We ran rev-vdW-DF2 on the TS for inward diffusion of P at Si-terminated TaSi₂(10-12) (phosphorus coverage 1.0 nm⁻², connecting the most favorable sites at most 2.15 Å and 2.15–4.3 Å beneath the surface) (remark: the saddle leads to a state with a displaced host atom) and found that its perpendicular height of phosphorus measured from the outermost atoms of the clean surface is -3.81 Å, its d_min(P–Si) is 2.16 Å, its d_min(P–Ta) is 2.28 Å and its Bader charge on P is -1.38 e.
We ran LAK on r2SCAN geometries on an O atom (bonded to 1 Ga and 2 Zn; 3.25 Å from the defect) at an O vacancy with one H 2.8 Å away (charge -1; as H on metal; the missing O was bonded to 2 Ga and 1 Zn; the metals nearest to the vacant site are Ga at 1.5 Å, Ga at 1.5 Å, Zn at 2.6 Å, Ga at 3.5 Å and Zn at 3.5 Å) in non-crystalline Ga-Zn oxide of metal composition Ga:Zn = 2:1 (remark: such values missed their lab check; a learned potential made the glass; metals trap two of the electrons) and found that its C_Q (e²qQ/h) of ¹⁷O is 5.26 MHz.
When gaseous Cu(acac)(NCMe) (name: (acetonitrile)(acetylacetonato)copper) is calculated with binary-encounter-Bethe (BEB) theory on G0W0 levels//ωB97X-D3(BJ) (remark: not checked against measurements), the total cross section for ionization by electron impact at 8 eV is 0.159 Å², the total cross section for ionization by electron impact at 10 eV is 0.991 Å², the total cross section for ionization by electron impact at 12 eV is 2.08 Å², the total cross section for ionization by electron impact at 15 eV is 4.48 Å², the total cross section for ionization by electron impact at 20 eV is 9.92 Å² and the total cross section for ionization by electron impact at 30 eV is 18.2 Å².
When Co diffusion along the Σ13 (431)[-111] symmetric tilt grain boundary in fcc Cu is calculated with DFT-r2SCAN (remark: this method missed its lab check), the activation energy for migration of the Co–vacancy pair on Cu sites along [-111] is 1.31 eV and the activation energy for migration of the Co–vacancy pair on Cu sites along [2-57] is 1.31 eV.
When an O atom (bonded to 4 In at 2.14 to 2.22 Å) (the lower in coupling of 2 such) in amorphous In-Zn oxide (In:Zn = 5:1) (defect-free, quenched sample 3) is calculated with r2SCAN with semicore states (remark: such values missed their lab check; a learned potential made the glass), the C_Q (e²qQ/h) of ¹⁷O is -1.85 MHz.
When the recoil ejection of HfF2 from the surface of a-HfO₂ carrying 6.7 OH nm⁻², 3.3 nm⁻² of which were then replaced by F (outward-normal kick to the whole HfF₂ group incl. shared ligands, 4 Hf-O and 1 F-Hf bonds to the surface, Hf 1.91 Å below the highest atom, 1.19 nm² cell, 0 K, one trajectory, 13.9 eV recoil, departing fragment = kicked atoms plus ligands that stayed on them, minus any that broke away) is calculated with r2SCAN molecular dynamics (remark: may be off, as the trajectory didn't conserve energy well; a learned potential made the glass), the perpendicular kinetic energy of the ejecting fragment, t = 263.28 fs is 0.28 eV.
We ran DFT-HSE06 on interstitial H near the interface of SiO2 on relaxed Si0.25Ge0.75(001) (z = 1.2 Å into a-SiO₂ (z = 0 at interface 2), nearest bonded atoms 1 Ge at q = +1 and 1 Si at q = -1) (remark: one site in one model; its rebonding leaves an atom further out short of a bond; its depth differs with its charge) and found that its total spin magnetisation in charge state -1 is 0.00 μ_B, its d_min of the H atom (bond to Si, q = -1) is 1.508 Å and its net atomic charge on the H atom from IAO population analysis, charge state -1 is -0.17 e.
When a Zn atom (with a share of the trapped electrons; neighbours O at 1.96, 2.02 and 2.06 Å; nearest metal Zn at 2.46 Å; 1.78 Å from the defect) at an O vacancy holding one H (charge -1; as H on metal; the missing O was bonded to 5 Zn; nearest metals Zn at 1.8 Å, Zn at 1.9 Å, Zn at 2.1 Å, Zn at 2.2 Å and Zn at 2.3 Å) in non-crystalline In-Zn oxide of metal composition In:Zn = 1:2 is calculated with LAK ΔSCF on r2SCAN geometries (remark: not checked against measurements; a learned potential made the glass; it may ionize in a larger cell; metals trap two of the electrons, and in HSE06 such forms are almost never as stable as charge +1; without the cell's charged background, about 0.2 eV higher per unit of positive charge), the ΔBE(Zn 2p) relative to the Zn mean in the defect-free film is -0.25 eV.
We ran optB86b-vdW on an antiparallel bilayer of H-WTe2 on ZrS2 sliding from AbC AcA to AbC BaB stacking (stacking listed bottom to top, anions in uppercase, layers strained to a common in-plane lattice constant) (remark: not checked against measurements) and found that its cell parameter a is 3.585 Å.
We ran DFT-r2SCAN on an Ni atom dissolved interstitially in amorphous La₂Si₂O₇ (q = 0, average of the lowest-energy sites of the cells) (remark: not checked against measurements; a learned potential made the glass) and found that its insertion energy relative to bulk Ni is 1.65 eV and its solution energy relative to a free Ni atom is -2.94 eV.
When Mg on In's site next to Sn on In's site in bixbyite In2O3 (Ia-3) (charge +1, spin 1/2, on the In site with 6 O at a mean 2.18 Å and the In site with 6 O at a mean 2.19 Å, about C1 symmetry) is calculated with PBEsol on HSE06 geometries, the net spin magnetization summed over all In sites is -0.01 electrons, the net spin magnetization summed over all Mg sites is -0.01 electrons, the net spin magnetization summed over all O sites is 1.02 electrons and the net spin magnetization summed over all Sn sites is 0.00 electrons.
We ran r2SCAN+rVV10 on h-BN monolayer (free-standing) with a four-atom hole from one N and its three neighbours, 6 rim atoms each holding one H, plus one C atom (remark: not checked against measurements) and found that its further energy gain over its best ordinary site (at a site where it displaces an atom of the sheet, at coarser settings) is 1.39 eV.
We ran DFT-r2SCAN on B on a lattice site paired with S on a lattice site in diamond cubic Si (lowest-energy configuration for each charge state) and found that its defect relaxation volume for q = 0 is -12.5 Å3, its slope of the defect formation energy versus biaxial strain in the (001) plane (tensile positive) for charge state 0 is 96 meV/%, its strain derivative of the defect formation energy for uniaxial stress along [110] (tensile strain positive), charge state 0, minimum over defect orientations is -1 meV/% and its rate of change of the formation energy with uniaxial-stress tensile strain along [110], q = 0, highest value over orientations is 91 meV/%.
We ran DFT-r2SCAN on a Hg dopant on a Mg site in rocksalt MgO (total magnetic moment 0 μB for q = 0 and 1 μB for q = -1) (remark: this method missed its lab check) and found that its (0/−) level relative to the valence band maximum is 4.80 eV and its (0/−) level's depth below the conduction band minimum is 0.89 eV.
We ran r2SCAN+rVV10 on Ca-doped wurtzite ZnS with Ca on 8.33% of cation sites (no applied stress, one SQS realization with cell contents Zn₄₄Ca₄S₄₈) (remark: not checked against measurements) and found that its ε_11^S (static, ⊥ c) is 8.24, its static dielectric constant parallel to c at constant strain, ε_∥^S is 9.10, its ε_xx^∞ (x ⊥ c) is 5.27 and its high-frequency dielectric constant parallel to the c axis is 5.37.
We ran HISS + transition-state theory with r2SCAN prefactors on (N₂)_i in a-InGaO (In:Ga = 1:2) (averaged over void-adjacent sites) (remark: a learned potential made the glass; not checked against measurements; a lower hop is often missed; one hop doesn't show how mobile it is) and found that its log10 of the hop frequency (s⁻¹) of N₂ over its lowest migration barrier at 100 °C, q = 0 is -11.7, its log10 of the hop frequency (s⁻¹) of N₂ over its lowest migration barrier at 250 °C, q = 0 is -4.7 and its log10 of the hop frequency (s⁻¹) of N₂ over its lowest migration barrier at 400 °C, q = 0 is -0.8.
We ran optB88-vdW//rev-vdW-DF2 on SiH4 adsorbed on Mo(321) precovered with 6.3 I per nm² (1.11 nm² cell) (remark: the same calculation in rev-vdW-DF2 missed its lab check on clean surfaces; an adsorbed state may be short-lived; it may split as it lands) and found that its E_ads (negative if bound) is -0.86 eV.
When the reaction OH* + aniline → NHPh* + H2O (surface group's replacement) on a-InGaZnO₄ at a surface coverage of 6.9 OH/nm² (1.16 nm² surface cell) is calculated with HSE06-D3(BJ)//r2SCAN+rVV10 (remark: not checked against measurements; one patch of a glass that a learned potential made; other bonds change too), the overall reaction energy ΔE (isolated reactants → isolated products) is 0.12 eV and the energy cost of releasing the product molecule from the surface into the gas phase is 0.94 eV.
When Au solute in hexagonal VN (P-6m2) (Δμ_i ≤ 0 and vacancy E_f ≥ 0 as the only bounds on the rich limits, no limits from other compounds) is calculated with DFT-r2SCAN (remark: not checked against measurements), the equilibrium activation energy for diffusion by the interstitial mechanism, relative to its most stable site (V-rich limit) is 9.26 eV and the equilibrium activation energy for diffusion by the interstitial mechanism, relative to its most stable site (N-rich limit) is 11.97 eV.
We ran ωB97M-V//r2SCAN+rVV10 on the reaction La* + 3 Cl* + CH3SH(g) → La vacancy + LaCl2(SCH3)(g) + HCl(g) at a top La atom (originally bonded to 8 Cl) on LaCl₃ (10-10) surface (surface unit cell of 1.96 nm²) (remark: r2SCAN+rVV10 missed its lab check on which materials etch) and found that its overall reaction energy per removed atom is 6.34 eV.
When the reaction Cu(hfac)(cod)* → Cu(hfac)* + cod* on Al-terminated θ-CuAl2(001) precovered with 15.9 Al per nm² (1.83 nm² cell, cod: 1,5-cyclooctadiene, hfac: hexafluoroacetylacetonate) is calculated with RPBE//rev-vdW-DF2 (remark: the surface itself rearranges; the saddle has no imaginary mode on a rigid slab), the E_a from the adsorbed reactant is 0.62 eV.
We ran DD-PBE0 on HSE06 geometries on Ca on Al's site next to Hf on Al's site in alpha-Al2O3 (R-3c) (charge +2, spin 1, about C1 symmetry, nucleus: Hf with 6 O at 2.00 to 2.08 Å, part of the defect, 5.36 Å from the atom with the most spin) (remark: the isotropic part lacks core polarization) and found that its isotropic hyperfine coupling constant of ¹⁷⁷Hf is -0.13 MHz and its axial part (A∥ − A_iso)/2 of the ¹⁷⁷Hf hyperfine tensor is 0.02 MHz.
When C interstitial migration in tetragonal Ta₄N₅ (I4/m) (kick-out path with C replacing lattice N, fastest axis [001], CH₄ and H₂ partial pressures of 1 bar each, dilute limit, compound formation neglected) is calculated with RPBE + harmonic transition-state theory on rescaled r2SCAN geometries and vibrations (remark: not checked against measurements), the common logarithm of the permeability coefficient in atoms per metre per second at 100 °C is -67.6, the common logarithm of the permeability coefficient in atoms per metre per second at 400 °C is -25.1 and the common logarithm of the permeability coefficient in atoms per metre per second at 800 °C is -5.2.
When Zn-substituted wurtzite MgO (4 Zn replacing Mg, 16 formula units) (SQS, no configurational averaging, zero stress, space group: P1) is calculated with r2SCAN+rVV10 (remark: not checked against measurements; the wurtzite cell's phonons weren't tested), the smallest of the lattice parameters a, b and c is 3.463 Å, the intermediate lattice parameter is 3.466 Å, the length of the longest unit-cell vector is 4.218 Å, the V_f.u. is 21.93 Å3 and the largest deviation of an atom from its ideal position is 0.49 Å.
We ran DFT-HSE06 on the Ta interstitial in tetragonal ordered Ga₀.₅Al₀.₅Sb (P-4m2) (ordered phase of the alloy) (remark: a lower state may be missing; spin-orbit coupling matters here, and is left out; less sure for a partly filled d or f shell; this method missed its lab check) and found that its (2+/+) level relative to the valence band maximum is 0.49 eV, its (2+/+) level's depth below the conduction band minimum is 0.60 eV, its (+/0) level relative to the valence band maximum is 0.83 eV and its (+/0) level's depth below the conduction band minimum is 0.27 eV.
When interstitial H near the HfO₂–InAs(001) interface (In-terminated InAs) (4.7 Å into the amorphous HfO2 from interface 2, the lower cation-terminated (001) face of InAs against HfO2, bonded to 1 O at charge +1, bonded to 2 Hf at charge -1) is calculated with HISS (remark: one site in one model; the same calculation in HSE06 missed its lab check), the effective Hubbard correlation energy U of the defect at charge 0 is -3.45 eV.
We ran DFT-r2SCAN on an O atom (bonded to 2 In and 2 Zn; 3.50 Å from the defect) at an O vacancy (charge 0; the missing O was bonded to 3 In and 1 Zn; nearest metals In at 1.8 Å, In at 2.0 Å, Zn at 2.5 Å, In at 2.7 Å and In at 3.5 Å) in non-crystalline In-Zn oxide of metal composition In:Zn = 1:3 (remark: such values missed their lab check; a learned potential made the glass; it may ionize in a larger cell) and found that its C_Q (e²qQ/h) of ¹⁷O is -1.60 MHz and its quadrupolar asymmetry is 0.64.
We ran PBEsol ΔSCF on r2SCAN+rVV10 geometries on a Ru atom (bonded to H and 6 C, and to 2 Si and Ni of the surface) of intact adsorbed Ru(EtCp)2 on bare (010) surface of NiSi (space group Pnma, b < a and b < c) (adsorbate coverage of 0.44 per nm²) (remark: not checked against measurements; the thin slab distorts; the surface is metastable, as it has a lower form; partly dissociated, with a bond stretched by over 18%; less sure for a transition metal in a compound) and found that its core-level Ru 3d5/2 binding-energy shift (relative to Ru bonded to 10 C in gaseous Ru(EtCp)2, after adding the adsorbate-free surface's work function) is -0.73 eV.
We ran CCSD(T)//ωB97X-D3(BJ) on elimination of neutral CO from Pt(CO)₃(NH₃) upon dissociative electron attachment in the gas phase, leaving Pt(CO)₂(NH₃)⁻ as loosely associated pieces (remark: not checked against measurements) and found that its thermodynamic threshold energy at 0 K is -0.09 eV.
When hexagonal La₂O₃(0001) + 0.8 HBr/nm² (adsorbed on the bare surface) (surface unit cell of 1.20 nm²) is calculated with r2SCAN+rVV10, the mean atoms-in-molecules (AIM) charge by Bader partitioning for added H with O coordination number 1 is 0.57 e and the average H–O distance for added H with 1 bonded O neighbours is 0.966 Å.
When an isolated [10-10] wire in vacuum, 0.47 nm in diameter, of trigonal Ni₂Al₃ (P-3m1) (9 atoms/cell, cell formula Al₅Ni₄, 300 K, I ∥ wire axis) is calculated with DFT-r2SCAN (remark: not checked against measurements; partly reconstructed from the ideal cut; magnetic here, unlike the bulk, perhaps spuriously; functionals differ widely on its moments; its moments gain little, and may vanish with more k-points; very sensitive to the Fermi level), the ballistic electrical conductance for a chemical potential shift of -0.2 eV is 2.37 G₀, the ballistic electrical conductance for a chemical potential shift of -0.1 eV is 2.05 G₀, the ballistic electrical conductance for a chemical potential shift of +0.1 eV is 2.66 G₀ and the ballistic electrical conductance for a chemical potential shift of +0.2 eV is 2.96 G₀.
We ran DFT-r2SCAN on a free-standing 1.81 nm thick (112) film of NbAs (I41md) (16 atomic layers, unlike faces with the top one Nb-terminated) (remark: magnetic here, unlike the bulk, perhaps spuriously; functionals differ widely on its moments; another spin state competes; the density wasn't fully converged) and found that its density of states at the Fermi level is 0.395 states/(eV atom).